Calculated properties

formula, symmetry, system, theory, remark, result
"process e⁻ + GeH2(OH)2 → GeH2(OH) + OH⁻ (dissociative attachment, gas phase)", -, -, PBE0-D3(BJ)//ωB97X-D3(BJ), not checked against measurements, thermochemical threshold at 0 K 2.71 eV
"H2S/anatase-TiO2(001), clean surface", -, "adsorbed without dissociation, 0.78/nm²", ωB97M-V//r2SCAN+rVV10, "not checked against measurements; the real surface's reconstruction is left out; at best metastable, as a reacted form is lower in r2SCAN+rVV10; a bond of the surface opens", adsorption energy (negative if bound) -0.86 eV
gaseous Ba(C12H26O6)(hfac)2 (C12H26O6 has SMILES COCCOCCOCCOCCOCCOC), -, "from the crystal with space group C2/c, 4 formula units per primitive cell", rev-vdW-DF2, -, dipole moment μ 0.36 D; mean Ba-O bond length 2.820 Å
Si, #227, "isotropic in-plane tensile strain, (100) orientation, out-of-plane lattice spacing optimized", r2SCAN, -, perpendicular strain ε_⊥ at an in-plane biaxial strain of 12% -10.3 %; perpendicular strain ε_⊥ at an in-plane biaxial strain of 14% -12.6 %; perpendicular strain ε_⊥ at an in-plane biaxial strain of 16% -15.7 %; perpendicular strain ε_⊥ at an in-plane biaxial strain of 18% -19.6 %; perpendicular strain ε_⊥ at an in-plane biaxial strain of 18.5% -20.9 %; perpendicular strain ε_⊥ at an in-plane biaxial strain of 19% -22.1 %
acid ionization of [Ta(C4H4O6)(OH)3(H2O)] to [Ta(C4H3O6)(OH)3]⁻ and H⁺ with loss of H2O in aqueous solution, -, "ligand, in any protonation state: L-tartrate", PBE0-D3(BJ)/SMD//B3LYP-D4 with 12 explicit outer waters, the same calculation in ωB97M-V/SMD missed its lab check; the method's mean absolute error on like measurements is 2.2 log units, pKa value at 25 °C -1.8
"Al-doped polar orthorhombic ZrO2 (Pca2₁) with Al on 12.5% of cation sites, compensating vacancies on 3.12% of O sites, and the dopants filling adjacent cation planes normal to b in turn", -, "fully relaxed (zero stress), Zr28Al4O62 supercell, single ferroelectric domain, Voigt axes 1 ∥ long lattice vector and 3 ∥ P counted from fluorite", r2SCAN+rVV10, not checked against measurements; the polar phase is strongly distorted, elastic modulus C44 52 GPa; elastic modulus C55 49 GPa; elastic modulus C66 77 GPa
gas-phase reaction RhCl(cod) → Rh(cod) + Cl, -, "cod: 1,5-cyclooctadiene", a collision-limit estimate on ωB97M(2)//PBE0-D3(BJ), not checked against measurements, log₁₀ of the upper-bound high-pressure-limit rate coefficient in s⁻¹ at 200 °C -28.3; log₁₀ of the upper-bound high-pressure-limit rate coefficient in s⁻¹ at 300 °C -20.4; log₁₀ of the upper-bound high-pressure-limit rate coefficient in s⁻¹ at 400 °C -14.8
amorphous InGaZnO4 quenched at 3 K/ps, -, "In atom (neighbours O at 2.06, 2.07, 2.17, 2.21 and 2.49 Å; nearest metal Zn at 3.09 Å; 2.6 Å from the defect) at an O vacancy (charge +1; the missing O was bonded to 2 In, 1 Ga and 1 Zn; nearest metals Ga at 1.5 Å, Zn at 2.0 Å, In at 2.1 Å, In at 2.6 Å and Zn at 3.3 Å)", LAK on r2SCAN geometries, a learned potential made the glass; this form is never the stable one in HSE06, s-orbital spin population in the atom's PAW sphere 0.001 electrons; n_p↑ − n_p↓ within the atomic PAW sphere -0.001 electrons; local d spin magnetization in the PAW sphere 0.001 electrons